Crystal; Space group; System; Method; Remark; Top optical phonon [cm⁻¹]
Ba2Ag4Sn3Bi; P-4m2; -; PET-OMAD-S (machine-learned potential); without LO-TO splitting; 157
Cu2HgPbSe2Te2; C2; -; MACE-MPA-0 (machine-learned potential); without LO-TO splitting; 170
TiPt2Al; P4/mmm; -3% biaxial strain in the (001) plane, other dimensions held; DFT (PBEsol); without LO-TO splitting; 391
Ba2CdAuZn4; Pm; -; PET-MAD-S 1.6 (machine-learned potential); without LO-TO splitting; 170